| Crystal | Symmetry | System | Functional | Remark | Result |
|---|---|---|---|---|---|
| BeCd3S4 | P-43m | - | HSE06 | - | theoretical largest spacing between adjacent energy levels near the Fermi level 2.790 eV; theoretical HOMO-LUMO energy gap ΔEHL 2.790 eV |
| Ga4BAs3Sb2 | Cm | Bi substituting for Sb (next to 2 B and 2 Ga), 1 in 10 | PBEsol | - | theoretical largest spacing between adjacent energy levels near the Fermi level 0.239 eV; theoretical HOMO-LUMO energy gap ΔEHL 0.239 eV |
| Al5 As2 In2 P5 | R3m | - | PBEsol | doubtful: it relaxed to a cell whose proportions differ from the given one's by over 8% | theoretical largest spacing between adjacent energy levels near the Fermi level 0.977 eV; theoretical HOMO-LUMO energy gap ΔEHL 0.977 eV |
| Cu2 Ge1 O4 | C2/c | sulfur substituting for oxygen, 1-in-16 replacement | GW (G₀W₀@r2SCAN) | - | theoretical largest spacing between adjacent energy levels near the Fermi level 2.427 eV; theoretical HOMO-LUMO energy gap ΔEHL 2.427 eV |
| ordered Sc0.5Al0.5N | R3m | sulfur substituting for nitrogen (next to 4 Sc), 1-in-16 replacement | AM05 | - | theoretical largest spacing between adjacent energy levels near the Fermi level 1.656 eV; theoretical HOMO-LUMO energy gap ΔEHL 0.334 eV |
| Br1 F3 Rb1 Sb1 | P-1 | - | r2SCAN+rVV10 | - | theoretical largest spacing between adjacent energy levels near the Fermi level 4.142 eV; theoretical HOMO-LUMO energy gap ΔEHL 4.142 eV |
| Al1 B2 N3 | Pm | neutral vacant aluminum site (site 1 of 2), cell size N_atoms = 48 | HSE06 | doubtful | theoretical largest spacing between adjacent energy levels near the Fermi level 1.916 eV |
| Al3 As6 B1 Ga2 | Cm | cadmium substituting for aluminum (site 3 of 3), 1-in-18 replacement | PBEsol | - | theoretical largest spacing between adjacent energy levels near the Fermi level 0.402 eV; theoretical HOMO-LUMO energy gap ΔEHL 0.000 eV |
| In1 N8 Sc1 Y6 | P2/m | neutral indium-on-yttrium antisite (site 3 of 4), cell size N_atoms = 32 | r2SCAN+SOC | - | theoretical largest spacing between adjacent energy levels near the Fermi level 1.186 eV; theoretical HOMO-LUMO energy gap ΔEHL 1.186 eV |
| Pt1 Se1 | P42/m | neutral vacant platinum site (site 2 of 3), cell size N_atoms = 32 | HSE06 | - | theoretical largest spacing between adjacent energy levels near the Fermi level 0.710 eV; theoretical HOMO-LUMO energy gap ΔEHL 0.000 eV |
| C1 Ge1 | P2/m | - | r2SCAN50 | - | theoretical largest spacing between adjacent energy levels near the Fermi level 2.283 eV; theoretical HOMO-LUMO energy gap ΔEHL 2.283 eV |
| Al1 As1 Ga5 P5 | P3m1 | silicon substituting for phosphorus (site 1 of 5), 1-in-15 replacement | HSE06 | - | theoretical largest spacing between adjacent energy levels near the Fermi level 1.558 eV; theoretical HOMO-LUMO energy gap ΔEHL 0.000 eV |